Simulation summary

Q: What does HSE06 give for MgZrN2 in R-3m?
A: The volume is 11.4 Å³/atom.

Task: estimate the SevenNet-0 (machine-learned potential) result for AgSnSeF in P4/nmm (remark: without LO-TO splitting).
Answer: highest zone-center phonon 221 cm-1

Q: What does HSEsol give for Ta2NbWRu2 in Cmmm (at p = 20 GPa)?
A: The lowest optical phonon at the zone centre (negative if imaginary) is 116.6 cm⁻¹.

Task: estimate the BEEF-vdW result for Y3ScCu4Si4 in C2/m.
Answer: density of states within about 0.4 eV of the Fermi level 0.409 states/eV per atom

Task: estimate the HSE06 result for GeBi2Te4 in R-3m (uniaxial [1-100] strain of -1.5%).
Answer: computed smallest direct gap 1.057 eV
In the lab, unstrained GeBi2Te4 (R-3m) shows a band gap of 0.18 eV.

Q: What does HSE06 give for Mg2C3 in C2/m?
A: The computed band gap is 2.35 eV.

Q: What does HSE06 give for CuInC4N4 in P-43m (remark: doubtful: it includes the strain energy of another functional's geometry)?
A: The formation energy is 0.40 eV/atom.

Q: What does r²SCAN+rVV10 give for ScNiAl2 in Cmcm?
A: The density of states within about 0.2 eV of the Fermi level is 0.383 states/eV per atom.

Q: What does HSE06 give for YAgS2 in C2/m?
A: The computed band gap is 3.04 eV.

Task: estimate the r2SCAN result for TiNbRu3Al in Amm2.
Answer: volume 14.5 Å³/atom

Q: What does HISS give for K2Na2TiTe4 in C222 (biaxially strained by +2% in the (100) plane, cell otherwise fixed)?
A: The computed band gap is 2.51 eV.

Q: What does r2SCAN give for LaPtCuGa in R3m?
A: The resistivity times mean free path, ρλ (in the basal plane) is 11.03 10⁻¹⁶ Ω m² and the resistivity times mean free path, ρλ (along c) is 26.08 10⁻¹⁶ Ω m².

Task: estimate the AM05 result for MgRh2CuB in P4/mmm.
Answer: formation energy -0.33 eV/atom

Task: estimate the r2SCAN result for Cs2Pd2PtSe4 in Fmmm (-0.75% isotropic strain within the (010) plane).
Answer: static dielectric constant 9.3

Task: estimate the SevenNet-0 (machine-learned potential) result for Ti2AgAl8 in P4/mmm.
Answer: bulk modulus 84 GPa

Task: estimate the MS-PBEl result for Hf3Ti2In in Cmmm.
Answer: computed band gap 0.00 eV